When the recoil ejection of SiCl from the surface of dimerized Si0.5Ge0.5(100) (2×1) with one Cl adsorbed on every dimer atom (kick 25° from the outward normal at a random open azimuth to the group SiCl as a whole, which has 3 Si-Ge bonds to the surface and whose Si lies 2.03 Å below the highest atom, 1.22 nm² cell at 0 K, one trajectory after a recoil of 7.851 eV) is calculated with r2SCAN molecular dynamics, the outward normal displacement Δz of SiCl at 12.3 fs is 0.53 angstrom, the outward normal displacement Δz of SiCl at 26.2 fs is 1.04 angstrom, the outward normal displacement Δz of SiCl at 43.06 fs is 1.53 angstrom, the outward normal displacement Δz of SiCl at 63.68 fs is 2.04 angstrom, the outward normal displacement Δz of SiCl at 86.32 fs is 2.55 angstrom and the outward normal displacement Δz of SiCl at 109.57 fs is 3.03 angstrom.